Computed values

r2SCAN+rVV10 predicts that (0001)-oriented wurtzite-type Ga0.67Sc0.33N between Zr(0001) electrodes at zero bias (8 cation planes thick, ordered alloy with zigzag chains of the rarer cation, hcp Zr strained to fit the film, single domain, at the interface that the polarization points toward) (remark: not checked against measurements; an interface reacted; the film reconstructed here) has a Bader charge of the nearer half of the electrode of 21.91 e/nm² and a mean Bader charge of the film's outermost N of -1.90 e.